Within PBEsol, the band of the Si-O stretch of OH bonded to Hf and Si (one mode per cell) at the reacting site before the step Hf-O-H* + SiMe3(NMe2) → Hf-O-SiMe3* + HNMe2 (earlier: HfCl4 binds at O-H and loses Cl as HCl, then H2O replaces the grafted group's Cl with OH, releasing HCl (three times)) on hydroxylated (101) face of α-cristobalite SiO2 with 4.9 OH nm⁻² present as single silanols (simulation cell of 1.6 nm²) (remark: not checked against measurements) is found to have an out-of-plane IR intensity per cell of 33 km/mol. The band of the Ge-H stretch of GeH bonded to three Si (one mode per cell) at the reacting site before the step Cl* + H* → HCl(g) (at two top atoms that face each other across a trough (Ge-Cl and Ge-H)) on otherwise H-covered Si(110) (1.3 nm² cell) was studied in r2SCAN+rVV10 (remark: not checked against measurements), where its out-of-plane IR intensity per cell equals 8.9 km/mol.